Computed values

With r2SCAN with HSE06 band edges, we obtain for a native copper interstitial in Cu3PSe3S (Cm, No. 8) a zero phonon line (hole capture at charge 0) of 0.91 eV, a relaxation energy (hole capture at charge 0) of 0.37 eV, an emission peak if radiative (hole capture at charge 0) of 0.54 eV and an emission width at 300 K (hole capture at charge 0) of 0.33 eV.

With r2SCAN, we obtain for the (102) surface of MgBeSe2 (I-42d) (ending in Se over Mg2Be2Se2) a surface energy of 0.50 J/m².

Calculations on arsenic-site oxygen in Mg2SnSiAs4 (I-4, No. 82) with r2SCAN+rVV10 with HSE06 band edges yield a transition level above valence band (0/-1) of 0.86 eV and a transition level below conduction band (0/-1) of 1.03 eV.

With r2SCAN, we obtain for a (0 0 1)-oriented surface of Sr2Ir4AlSi3 (P-4m2, No. 115) (half a plane of Sr termination above Si and, on the other side, half a plane of Sr termination above Ir) a mean surface energy of 1.28 J/m² and a mean tensile surface stress averaged over directions of 1.8 N/m.

Calculations on a hydrogen interstitial defect in Y4Zr3O12 (P-1, No. 2) with HSE06 (remark: further charges may be stable) yield a transition level above valence band (+1/-1) of 3.64 eV and a transition level below conduction band (+1/-1) of 2.18 eV.

With r2SCAN+rVV10 with HSE06 band edges, we obtain for selenium-site bromine in orthorhombic dibismuth triselenide (4c site (0.22, 0.25, 0.3), most favorable growth conditions for this defect) (remark: further charges may be stable) a formation energy with Fermi level at valence band top (charge +1) of -0.94 eV.

Calculations on tin on the titanium site in TiSn9O20 (C2/m, No. 12) (at the chemical potential limit most favorable to the defect) with r2SCAN with HSE06 band edges (remark: Its formation energy is below zero at every Fermi level, so either the crystal takes up this defect in bulk, or a competing phase that would limit it isn't listed) yield a formation energy with Fermi level at valence band top (charge 0) of -0.29 eV.

Calculations on a defect pair of oxygen-site nitrogen and gallium-site silicon in indium gallium zinc oxide (P2/m, No. 10) (long-range-ordered alloy) with HSE06 yield a binding energy (positive if they attract) (Fermi level at mid-gap) of 0.02 eV, a binding energy (positive if they attract) (Fermi level at the conduction band's bottom) of 0.64 eV and a binding energy (positive if they attract) (between neutral defects) of 1.50 eV.

Calculations on an yttrium vacancy in 2H-YCuO2 with r2SCAN with HSE06 band edges (remark: further charges may be stable) yield a unpaired electrons (charge -2) of 1 and a unpaired electrons (charge -3) of 0.00.

With r2SCAN with HSE06 band edges, we obtain for nitrogen on the aluminum site in GaAl3N4 (Cm, No. 8) (Wyckoff site 2a, (x, y, z) = (0.5, 0, 0.5), atomic chemical potentials minimizing the defect formation energy) (remark: further charges may be stable) a formation energy with Fermi level at valence band top (charge -4) of 24.57 eV.

Calculations on the (100) surface of La2C3 (I-43d) (ending in 4 C over La2C) with r2SCAN yield a work function of 3.14 eV.

Calculations on a (0 0 1)-oriented surface of HgAl2S4 (I-4, No. 82) (half a plane of Al termination above 2 S) with r2SCAN yield a mean surface energy of 0.65 J/m², a filled surface states above valence top of 1.10 eV and a mean tensile surface stress averaged over directions of -0.5 N/m.